Simulation summary

Crystal, Case, Functional, Remark, Binding energy Eb of the rhodium 3d5/2 level with respect to the Fermi energy after calibration to one experimental line [eV], XPS chemical shift of Rh 3d5/2 from the substrate component [eV]
bare Rh(111) slab, "surface Rh atom (bonded to 9 Rh, and to O and Ru of the adsorbate; 0.1 Å above the adsorbate-free surface's top heavy atom) beside reacted RuO4 (split into O3Ru (on Rh) and O (on Rh)), coverage 1.01 per nm²", RPBE ΔSCF on r2SCAN+rVV10 geometries, "its lab check passed, but had no case like this; other products may be lower", 307.19, -0.03